DFT results

When Al on Zn's site next to Sn on Zn's site in wurtzite ZnO in P63mc is calculated with r2SCAN meta-GGA, the transition level above valence band (+3/+1) is 1.03 eV. When a (011) slab of Ga2La4O9 cuspidine (terminated by 2 O (out of 3 O) over O, O, 2 Ga, 2 La, O (out of 3 O) and O, from the bulk band edges) is calculated with r2SCAN meta-GGA, the ionization energy is 6.49 eV. When a Li atom occupying a Zn lattice site in GaZn2AgSe4 in #121 (optimal growth conditions for forming the defect) is calculated with r²SCAN with HSE06 band edges, the formation energy with Fermi level at valence band top (charge 0) is 0.92 eV and the formation energy with Fermi level at valence band top (charge -1) is 0.98 eV. We ran HSE06 hybrid DFT on a (010) slab of CoNb2P6O21 in #14 (terminated by O over O, a half-occupied layer of O and O, from the bulk band edges) and found that its electron affinity is 6.53 eV. We ran r²SCAN+rVV10 with HSE06 band edges on a C vacancy in C7H7NO6Sr in #2 (2i site at (0.18, 0.68, 0.91), in equilibrium with the host's decomposition products) and found that its formation energy with Fermi level in mid gap is 1.16 eV. When a (11-2) slab of V2CrKO7 in #13 (terminated by a half-occupied layer of O over a half-occupied layer of O and O) is calculated with r²SCAN+U, the outer atoms move out from slab middle (O) is -0.02 Å. When a (100) slab of Y2SrO4 in #62 (terminated by a half-occupied layer of Sr over O, O, Y2O, O, O, Y2O, O, O, 2 Sr and O) is calculated with r2SCAN meta-GGA, the empty surface states below conduction bottom is 1.24 eV and the tensile surface stress averaged over directions is -0.5 N/m. We ran r²SCAN+rVV10 with HSE06 band edges on a Sr vacancy in Sr2Ge2Se5 in #14 (Wyckoff position 4e (0.01, 0.16, 0.47), at the chemical potential limit most favorable to the defect) (remark: further charges may be stable) and found that its formation energy with Fermi level at valence band top (charge +2) is 2.73 eV, its formation energy with Fermi level at valence band top (charge 0) is 2.40 eV and its formation energy with Fermi level at valence band top (charge -2) is 3.29 eV. When the (0001) surface of Ta5S8 in P63/mmc (ending in half a plane of Ta over 4 S) is calculated with r2SCAN meta-GGA, the moment within spheres of topmost atoms (Ta) is 1.05 μB. When a (11-20) slab of CuPtRhMg3Y3 in #174 (terminated by Mg over 2 Y and, on the other side, terminated by 2 Mg over RhPtCu) is calculated with r2SCAN meta-GGA, the mean surface energy is 1.13 J/m² and the mean tensile surface stress averaged over directions is 1.3 N/m. We ran r²SCAN+rVV10 on KTl2TaBr8 in P-1 and found that its nearest neighbours (Ta–Br) is 2.48 Å, its nearest neighbours (Tl–Br) is 2.99 Å and its nearest neighbours (K–Br) is 3.24 Å. We ran r2SCAN meta-GGA on a (111) slab of Li4GeO4 in #63 (terminated by Li over O and 2 Li) and found that its surface energy is 0.90 J/m2. We ran r2SCAN meta-GGA on the (11-2) surface of Tb2Al3Si2 in C2/m (ending in Si over Tb2Al3) and found that its outer atoms move out from slab middle (Si) is 0.05 Å. When a F atom occupying an O lattice site in NbCsB2O6 in #31 (site 2a: 0 0.94 0.39) is calculated with r²SCAN with HSE06 band edges (remark: further charges may be stable; Its formation energy is below zero at every Fermi level, so either the crystal takes up this defect in bulk, or a competing phase that would limit it isn't listed), the zero phonon line (hole capture at charge 0) is 3.70 eV, the relaxation energy (hole capture at charge 0) is 0.65 eV, the mean phonon energy (hole capture at charge 0) is 124 meV, the classical barrier to nonradiative capture (hole capture at charge 0) is 3.60 eV, the emission peak if radiative (hole capture at charge 0) is 3.05 eV and the emission width at 300 K (hole capture at charge 0) is 0.67 eV. We ran HSE06 hybrid DFT on the Si–vacancy pair moving on the Zr sublattice in monoclinic ZrO2 (q=-4) (remark: In earlier runs, with structures that HSE06 relaxed itself, its barrier was 4.60 eV, so r2SCAN's may not suit this or the later methods; this method missed its lab check) and found that its migration barrier (within the (0 1 -1) plane) is 4.87 eV. We ran r²SCAN+U on a (001) slab of orthorhombic perovskite CrScO3 (terminated by 2 O over O) and found that its moment within spheres of topmost atoms (Cr) is 2.30 μB. When HoTe2O5Cl in P-1 is calculated with r²SCAN+rVV10 (remark: 4f levels left out), the exfoliation energy is 17.6 meV/Å², the exfoliation energy is 29 meV/atom, the layer ionisation energy is 7.08 eV, the layer electron affinity is 3.76 eV and the layer thickness between outermost nuclei is 8.40 Å. We ran r2SCAN meta-GGA on the (110) surface of Ca3Ni4Si4 in I-43m (ending in CaNi2Si2 over Ni and, on the other side, ending in Ni over Si) and found that its mean surface energy is 1.30 J/m² and its mean tensile surface stress averaged over directions is 0.8 N/m. We ran HSE06 hybrid DFT on a Cl atom occupying a C lattice site in 3C-SiC in #216 (remark: further charges may be stable) and found that its transition level above valence band (+3/+2) is 1.39 eV, its transition level below conduction band (+3/+2) is 0.84 eV, its transition level above valence band (+2/+1) is 1.74 eV, its transition level below conduction band (+2/+1) is 0.49 eV and its transition level below conduction band (+1/0) is 0.04 eV. When the H interstitial in SnCu4P10 in #160 (optimal growth conditions for forming the defect) is calculated with r²SCAN with HSE06 band edges, the formation energy with Fermi level in mid gap is 1.19 eV. We ran r²SCAN+rVV10 on the (001) surface of NbWSeS3 in Pm (ending in Se over S and, on the other side, ending in S over S and NbW) and found that its mean surface energy is 0.21 J/m², its cleavage energy is 25.9 meV/Å² and its mean tensile surface stress averaged over directions is -0.1 N/m. We ran r2SCAN meta-GGA on VS in #63 and found that its nearest neighbours (V–S) is 2.50 Å. We ran r2SCAN meta-GGA on a (100) slab of Rh2O3(II)-type In2O3 (terminated by O over In, from the bulk band edges) and found that its ionization energy is 6.34 eV. Experimentally, In2O3 (Ia-3) has an ionisation energy of 8.15 eV. We ran r²SCAN+rVV10 with HSE06 band edges on a Cl vacancy in tetragonal BiOCl in #129 (remark: further charges may be stable) and found that its transition level above valence band (+1/0) is 3.31 eV, its transition level below conduction band (+1/0) is 0.27 eV, its transition level above valence band (0/-1) is 3.38 eV and its transition level below conduction band (0/-1) is 0.20 eV. When AsP in #10 is calculated with r²SCAN+rVV10, the calculated layer band gap is 1.08 eV. We ran r2SCAN meta-GGA on dilute-limit Te incorporation in CaF2-type NiSi2 (remark: it replaces Si; with a chemical potential of -0.1 eV for the replaced atom) and found that its heat of solution from its element is 2.83 eV. When the (111) surface of YPt3P in P4mm (ending in Pt over YPt2) is calculated with r2SCAN meta-GGA, the work function is 4.54 eV. We ran r2SCAN meta-GGA on a neutral W vacancy in WGe2 in #139 (at the W-rich extreme) and found that its formation energy is 1.25 eV. When Fe on Ni's site in CuNiSbS3 in P212121 is calculated with r²SCAN with HSE06 band edges (remark: further charges may be stable), the zero phonon line (electron capture at charge +1) is 0.77 eV, the relaxation energy (electron capture at charge +1) is 0.10 eV, the emission peak if radiative (electron capture at charge +1) is 0.67 eV and the emission width at 300 K (electron capture at charge +1) is 0.17 eV. We ran HSE06 hybrid DFT on a B atom occupying a Be lattice site in bromellite (BeO) (remark: B_Be(-4) can rearrange into a lower defect; B_Be(-4) may not be converged; shallow levels aren't counted) and found that its lowest stable charge is -4 e. When the (100) surface of Sc4SiSe3 in I4/mmm (ending in Sc4SiSe3 over Sc4SiSe3) is calculated with r2SCAN meta-GGA, the surface energy is 0.62 J/m2. When a Ga vacancy in Ga2BaAs2 in #14 (Wyck. 4e, frac. coords [0.44, 0.01, 0.76]) is calculated with HSE06 hybrid DFT, the transition level above valence band (-1/-3) is 1.10 eV and the transition level below conduction band (-1/-3) is 0.63 eV.